Computed values

DFT (PBEsol) run on Rh₃CoAl₄ (P4/mmm, No. 123), Ga_Al (8-fold site), site fraction 1/16 finished: density of states N(E) averaged over approximately EF ± 0.4 eV = 0.323 states/eV per atom, spin polarization near EF = 7.22 %, total spin magnetic moment of the cell = 1.071 μB, maximum site-projected spin moment = 0.328 μB
optPBE-vdW run on La4Bi2AsN2 (C2/m), Sb substituting for Bi, 1 in 6 finished: density of states N(E) averaged over approximately EF ± 0.4 eV = 0.347 states/eV per atom
MS2 run on Hf₂WSi₃C₆ (P3m1, No. 156), neutral C_Si (site 2 of 3), 36-atom supercell finished: density of states N(E) averaged over approximately EF ± 0.4 eV = 0.204 states/eV per atom
DFT (r2SCAN) run on CaCu5-type YbNi₅, Fe_Ni (8-fold site), site fraction 1/30 (remark: 4f moments left out) finished: density of states N(E) averaged over approximately EF ± 0.4 eV = 0.984 states/eV per atom, spin polarization near EF = -61.57 %, total spin magnetic moment of the cell = 16.95 μB, maximum site-projected spin moment = 2.979 μB